Calculated properties

Formula, Space group, System, Method, Remark, Result
Si3N4 on Si(001), -, Si atom (bonded to 4 Si at 2.36 to 2.60 Å; 2.2 Å from the defect's centre; 7.9 Å into the Si from the other interface) at a Si vacancy (charge -2; 9.3 Å into the Si from the interface) in a stack, r2SCAN ΔSCF on HSE06 geometries, atoms' shifts narrowly missed their lab check; one small model of the interface; the frozen core made Si's shifts 12% too large in test molecules, ΔE_B(Si 2p) relative to the same atom in the defect-free system -0.94 eV
SiO2 film on Si3N4, -, Si atom (bonded to 4 N at 1.71 to 1.84 Å; 3.1 Å from the defect's centre; 6.9 Å into the amorphous Si3N4 from the other interface) at an N vacancy (charge -2; spin moment 1 μB; 4.6 Å into the amorphous Si3N4 from the interface) in a stack, HSE06 ΔSCF, atoms' shifts narrowly missed their lab check; one small model of the interface; the mean of any spin-split line; atoms move off their sites; the frozen core made Si's shifts 12% too large in test molecules, core-level shift (CLS) of Si 2p from its mean binding energy inside the pristine (defect-free) amorphous Si3N4 -0.77 eV
4H-carborundum, -, "Ir interstitial (Ir(i)), 4H polytype, charge +3, atom: Si with 4 C at 1.75 to 2.04 Å and 1 Ir at 2.20 Å, 2.2 Å from the defect", PBEsol ΔSCF on r2SCAN geometries, such values missed their lab check; the frozen core may make Si's shifts 10 to 20% too large, Si 2p core-level shift relative to the same site in the perfect crystal 1.98 eV; Si 2p binding energy minus its site-averaged value in the defect-free lattice 2.00 eV
GaN(1-100)–SiO2 interface structure, -, Si atom (bonded to 3 O at 1.61 to 1.66 Å and 1 Ga at 2.52 Å; 2.1 Å from the defect's centre; 1.1 Å into the amorphous SiO2 from the interface) at an N vacancy (charge -1; 0.6 Å into the GaN from the interface) in a stack, PBEsol ΔSCF on HSE06 geometries, atoms' shifts narrowly missed their lab check; one small model of the interface; the frozen core made Si's shifts 12% too large in test molecules, "core-level shift (CLS) of Si 2p from its mean binding energy inside the pristine (defect-free) amorphous SiO2 -2.28 eV; initial-state term of the Si 2p XPS chemical shift, measured from the mean peak position within the amorphous SiO2 layer of the model without the defect -1.08 eV; Si 2p binding energy shift arising from final-state effects, relative to the average line inside the amorphous SiO2 in the absence of the defect -1.20 eV"
SiO2/Al0.25Ga0.75N (polar faces), -, added Si atom (bonded to 3 N at 1.78 to 1.80 Å; 0.8 Å into the Al0.25Ga0.75N from the interface at the metal face (0001) of Al0.25Ga0.75N) at a Ga dangling bond (backed by three N) with Si in place of the Ga (charge +1; spin moment 1 μB; 0.8 Å into the Al0.25Ga0.75N from the interface at the metal face (0001) of Al0.25Ga0.75N) in a stack, HSE06 ΔSCF, atoms' shifts narrowly missed their lab check; one small model of the interface; the mean of any spin-split line; the frozen core made Si's shifts 12% too large in test molecules; includes this model's interface dipole, core-level shift (CLS) of Si 2p from its mean binding energy inside the pristine (defect-free) amorphous SiO2 -0.58 eV
model 2 of the amorphous SiO2/amorphous InGaZnO4 heterostructure, -, Si atom (bonded to 3 O at 1.63 to 1.64 Å and 1 N at 1.70 Å; bonded to the added N; 5.7 Å into the amorphous SiO2 from the other interface) at an O vacancy with added NH (charge 0; 6.3 Å into the amorphous SiO2 from the interface) in a stack, PBEsol ΔSCF on HSE06 geometries, atoms' shifts narrowly missed their lab check; one small model of the interface; the frozen core made Si's shifts 12% too large in test molecules, "core-level shift (CLS) of Si 2p from its mean binding energy inside the pristine (defect-free) amorphous SiO2 -0.13 eV; initial-state term of the Si 2p XPS chemical shift, measured from the mean peak position within the amorphous SiO2 layer of the model without the defect -0.02 eV; Si 2p binding energy shift arising from final-state effects, relative to the average line inside the amorphous SiO2 in the absence of the defect -0.11 eV"
SiO2/4H-SiC(11-20) interface, -, "Si atom (bonded to 2 O at 1.62 to 1.68 Å, 1 C at 1.94 Å and 1 Si at 2.43 Å; 1.3 Å from the defect's centre; 0.6 Å into the amorphous SiO2 from the interface) at an O vacancy (charge 0; 0.6 Å into the amorphous SiO2 from the interface) in a stack", r2SCAN ΔSCF on HSE06 geometries, atoms' shifts narrowly missed their lab check; one small model of the interface; the frozen core made Si's shifts 12% too large in test molecules; includes this model's interface dipole, ΔE_B(Si 2p) relative to the mean E_B inside the 4H-SiC without the defect 0.86 eV
TiN(001)/a-SiO2/TiN(001) MIM structure with 1.7 added oxygen atoms per nm², -, "Si atom (bonded to 2 O at 1.66 to 1.75 Å, 1 N at 1.90 Å and 1 Ti at 2.57 Å; 3.4 Å from the defect's centre; 2.0 Å into the amorphous SiO2 from the electrode's outer plane) at F on O's site (2.0 Å into the amorphous SiO2 from the electrode's outer plane) in a stack", LAK ΔSCF on r2SCAN geometries, atoms' shifts narrowly missed their lab check; one small model of the interface; the frozen core made Si's shifts 12% too large in test molecules, ΔE_B(Si 2p) relative to the same atom in the defect-free system -1.76 eV
model 3 of the SiO2/Si(001) interface, -, Si atom (bonded to 4 Si at 2.31 to 2.36 Å; 2.4 Å from the defect's centre; 4.8 Å into the Si from the interface) at a Si vacancy (charge +1; spin moment 1 μB; 3.4 Å into the Si from the interface) in a stack, HSE06 ΔSCF, atoms' shifts narrowly missed their lab check; one small model of the interface; the mean of any spin-split line; atoms move off their sites; the defect has rebonded away from its first site; the frozen core made Si's shifts 12% too large in test molecules, ΔE_B(Si 2p) referenced to the mean E_B inside the Si without the defect 0.14 eV
wurtzite gallium(III) nitride, P63mc, "Zn–Si complex (ZnGa–SiGa), charge 0, atom: Si with 4 N at 1.74 to 1.79 Å, part of the defect", PBEsol ΔSCF on r2SCAN geometries, such values missed their lab check; the frozen core may make Si's shifts 10 to 20% too large, ΔE_B(Si 2p) relative to Si_Ga (q = +1) -0.50 eV
Si3N4/GaN (polar faces), -, Si atom (bonded to 4 N at 1.70 to 1.80 Å; 1.8 Å from the defect's centre; 2.6 Å into the amorphous Si3N4 from the interface at the Ga face (0001) of GaN) at an N dangling bond (backed by two Si) (charge -1; 3.2 Å into the amorphous Si3N4 from the interface at the Ga face (0001) of GaN) in a stack, HSE06 ΔSCF, atoms' shifts narrowly missed their lab check; one small model of the interface; the defect has rebonded away from its first site; the frozen core made Si's shifts 12% too large in test molecules, core-level shift (CLS) of Si 2p from its mean binding energy inside the pristine (defect-free) amorphous Si3N4 -0.65 eV
interface model of orthorhombic Hf0.5Zr0.5O2(100) on a-SiO2, -, Si atom (bonded to 4 O at 1.58 to 1.69 Å; 3.2 Å from the defect's centre; 1.0 Å into the amorphous SiO2 from the interface) at an O vacancy with added Cl (charge +3; 0.5 Å into the amorphous SiO2 from the interface) in a stack, PBEsol ΔSCF on HSE06 geometries, atoms' shifts narrowly missed their lab check; one small model of the interface; the alloy is an ordered stand-in; the frozen core made Si's shifts 12% too large in test molecules, "ΔE_B(Si 2p) relative to the same atom in the defect-free system 1.10 eV; Si 2p core-level shift in the initial-state approximation, with respect to the same atom in the absence of the defect 1.11 eV; core-hole screening contribution to the Si 2p shift with respect to the same atom in the absence of the defect -0.01 eV"
ZrO2/SiO2/Si(001), -, Si atom (bonded to 2 O at 1.63 to 1.64 Å and 2 Si at 2.32 to 2.37 Å; 4.4 Å from the defect's centre; 0.5 Å into the Si from the Si/SiO2 interface at the channel's upper face) at interstitial H (charge +1; 1.0 Å into the amorphous SiO2 from the Si/SiO2 interface at the channel's upper face) in a stack, HSE06 ΔSCF, atoms' shifts narrowly missed their lab check; one small model of the interface; the frozen core made Si's shifts 12% too large in test molecules, ΔE_B(Si 2p) referenced to the mean E_B inside the Si without the defect 1.94 eV
m-HfO2(001) on a-SiO2, -, Si atom (bonded to 1 H at 1.46 Å and 3 O at 1.60 to 1.62 Å; bonded to the added H; 2.7 Å into the amorphous SiO2 from the interface) at interstitial H (charge -1; 4.1 Å into the amorphous SiO2 from the interface) in a stack, HSE06 ΔSCF, atoms' shifts narrowly missed their lab check; one small model of the interface; the frozen core made Si's shifts 12% too large in test molecules, ΔE_B(Si 2p) relative to the same atom in the defect-free system -0.75 eV
SiO2/Si0.5Ge0.5(001) stack with the Si0.5Ge0.5 coherently strained to silicon, -, "Si atom (bonded to 1 H at 1.48 Å, 2 O at 1.64 to 1.65 Å and 1 Si at 2.31 Å; bonded to the added H; 0.2 Å into the Si0.5Ge0.5 from the interface) at interstitial H (charge 0; spin moment 1 μB; 0.6 Å into the amorphous SiO2 from the interface) in a stack", PBEsol ΔSCF on HSE06 geometries, atoms' shifts narrowly missed their lab check; one small model of the interface; the alloy is an ordered stand-in; the mean of any spin-split line; includes a wider rearrangement of the stack; the frozen core made Si's shifts 12% too large in test molecules, ΔE_B(Si 2p) relative to the same atom in the defect-free system -0.25 eV